At the r2SCAN+rVV10 with HSE06 band edges level, the tetragonal ZrSiS(001)/cubic ScPdSb(110) interface (remark: this method failed a lab check: a barrier's change between two metals on one substrate) shows an n-SBH of 0.57 eV and a p-SBH of -0.17 eV. According to r2SCAN+rVV10 with HSE06 band edges, the tetragonal YSi2(101)/tetragonal CuAlS2(101) interface (remark: this method failed a lab check: a barrier's change between two metals on one substrate) has an n-SBH of 1.69 eV and a p-SBH of 1.45 eV. At the r2SCAN with HSE06 band edges level, Ga2AsSb(001) with a La2Ni3 overlayer (remark: this method failed its lab check) shows an n-SBH of -0.19 eV and a p-SBH of 0.60 eV. According to r2SCAN+rVV10 with HSE06 band edges, the hexagonal MnBi(10-10)/orthorhombic K2PtS2(001) interface (remark: this method failed a lab check: a barrier's change between two metals on one substrate) has an n-SBH of 1.86 eV and a p-SBH of 0.55 eV. According to r2SCAN+rVV10 with HSE06 band edges, P-6m2 NbN(10-10) on P-3m1 TiS2(0001) (remark: this method failed a lab check: a barrier's change between two metals on one substrate) has an n-SBH of 0.34 eV and a p-SBH of 0.28 eV. According to r2SCAN+rVV10 with HSE06 band edges, C2/m NbTe2(20-1) on Pnma Sr3SiO(100) (remark: this method failed a lab check: a barrier's change between two metals on one substrate) has an n-SBH of 0.81 eV and a p-SBH of -0.12 eV. At the r2SCAN+rVV10 with HSE06 band edges level, Co(0001) on LaOBr(001) (matlockite structure) shows an n-SBH of 1.30 eV. According to r2SCAN with HSE06 band edges, Cd2SeTe(001) with a CoSi overlayer (remark: this method failed a lab check: a barrier's change between two contacts on one III–V crystal; this method failed a lab check: a barrier's change between two nitrides or other such compounds on Si or Ge) has an n-SBH of 0.08 eV and a p-SBH of 1.02 eV. According to r2SCAN with HSE06 band edges, β-Ga2O3(001) with a TaNi2 overlayer (remark: this method failed its lab check) has an n-SBH of 0.85 eV and a p-SBH of 3.34 eV. At the r2SCAN+rVV10 with HSE06 band edges level, the hexagonal WN(0001)/hexagonal CdSe(10-10) interface (remark: this method failed a lab check: a barrier's change between two metals on one substrate) shows an n-SBH of 0.17 eV and a p-SBH of 1.29 eV. At the r2SCAN with HSE06 band edges level, YIn3 on SiGe(001) (remark: this method failed its lab check) shows an n-SBH of 0.38 eV and a p-SBH of 0.65 eV. At the r2SCAN+rVV10 with HSE06 band edges level, Im-3m V(110) on P-4m2 AlInAs2(100) [zincblende (110)] (remark: this method failed a lab check: a barrier's change between two metals on one substrate) shows an n-SBH of 0.26 eV and a p-SBH of 1.13 eV. According to r2SCAN with HSE06 band edges, Si(110) with a ScSi overlayer, with segregated Ca (remark: this method failed its lab check) has an n-SBH of 0.49 eV and a p-SBH of 0.62 eV. At the r2SCAN+rVV10 with HSE06 band edges level, P63/mmc ZrNi3(10-10) on Ibam SiS2(110) (remark: this method failed a lab check: a barrier's change between two metals on one substrate) shows an n-SBH of 1.31 eV and a p-SBH of 2.56 eV. According to r2SCAN+rVV10 with HSE06 band edges, R-3m PtCoO2(0001) on R-3m CaUO4(01-12) (remark: this method failed a lab check: a barrier's change between two metals on one substrate) has an n-SBH of 0.50 eV and a p-SBH of 3.09 eV. At the r2SCAN+rVV10 with HSE06 band edges level, Fm-3m LaSb(100) on F-43m BAs(110) (remark: this method failed a lab check: a barrier's change between two metals on one substrate) shows an n-SBH of 1.30 eV and a p-SBH of 0.45 eV. According to r2SCAN+rVV10 with HSE06 band edges, rhombohedral trifluoride-structured AlF3(01−12) covered by Ir(001) has an n-SBH of 2.59 eV. According to r2SCAN with HSE06 band edges, Si(001) with an Y5Si3 overlayer, with segregated Te (remark: this method failed its lab check) has an n-SBH of 0.16 eV and a p-SBH of 0.96 eV. According to r2SCAN+rVV10 with HSE06 band edges, fluorite-structured ThO2(110) covered by Ir(001) has an n-SBH of 3.41 eV. According to r2SCAN with HSE06 band edges, Si(111) with a Pt2Si overlayer, with segregated S (remark: this method failed its lab check) has an n-SBH of 0.55 eV and a p-SBH of 0.57 eV. According to r2SCAN+rVV10 with HSE06 band edges, orthorhombic perovskite-structured LaInO3(100) covered by Ta(110) has an n-SBH of 0.52 eV. At the r2SCAN with hybrid band edges level, amorphous Al2Hf2O7 on monolayer WS2 (remark: a learned potential made the glass; this method failed its lab check) shows an electron barrier height of 1.974 eV and a hole barrier height of 2.578 eV. At the r2SCAN+rVV10 with HSE06 band edges level, scheelite-structured LiYF4(112) covered by TiN(001) shows an n-SBH of 2.75 eV. At the r2SCAN with HSE06 band edges level, Er3Si5 on Si(110), with segregated O (remark: this method failed its lab check; 4f levels left out) shows an n-SBH of 0.50 eV and a p-SBH of 0.61 eV. At the r2SCAN with HSE06 band edges level, ZnS(110) with a PdSn3 overlayer (remark: this method failed its lab check) shows an n-SBH of 1.51 eV and a p-SBH of 1.84 eV. According to r2SCAN+rVV10 with HSE06 band edges, RhTe2/ML MoSi2N4 (remark: this method failed a lab check: a barrier's change between two contacts, against spectra) has an n-SBH of 1.429 eV and a p-SBH of 0.948 eV. According to r2SCAN+rVV10 with HSE06 band edges, the cubic CoAl(110)/cubic GaN(110) interface (remark: this method failed a lab check: a barrier's change between two metals on one substrate) has an n-SBH of 0.96 eV and a p-SBH of 2.04 eV. According to r2SCAN with HSE06 band edges, β-Ga2O3(001) with a WGe2 overlayer (remark: this method failed its lab check) has an n-SBH of 0.76 eV and a p-SBH of 3.42 eV. According to r2SCAN with HSE06 band edges, AlN(10-10) with an YB12 overlayer (remark: this method failed its lab check) has an n-SBH of 2.20 eV and a p-SBH of 3.41 eV. At the r2SCAN+rVV10 with HSE06 band edges level, the 1T-PtTe2(0001)/tetragonal MgF2(101) interface (remark: this method failed a lab check: a barrier's change between two metals on one substrate) shows an n-SBH of 3.79 eV and a p-SBH of 5.84 eV. According to r2SCAN with HSE06 band edges, AlSb(110) with a Zn overlayer (remark: this method failed a lab check: a barrier's change between two contacts on one III–V crystal; this method failed a lab check: a barrier's change between two nitrides or other such compounds on Si or Ge) has an n-SBH of 0.98 eV and a p-SBH of 0.59 eV. At the r2SCAN with HSE06 band edges level, Nb3Ga on N-terminated diamond(001) (remark: this method failed its lab check) shows an n-SBH of 3.02 eV and a p-SBH of 2.28 eV.